S incorporated on the Cl sublattice in ClCsFH in Ima2 (1-in-8 replacement) was studied in r²SCAN+D4, where its total magnetic moment per cell equals 1 μB and its max. atomic spin moment m_s equals 0.256 μB.
Mg incorporated on the Ga sublattice in Al3Ga2N5 in R-3m (with 25% magnesium) was studied in RPBE (remark: doubtful), where its total magnetic moment per cell equals 0.115 μB and its max. atomic spin moment m_s equals 0.068 μB.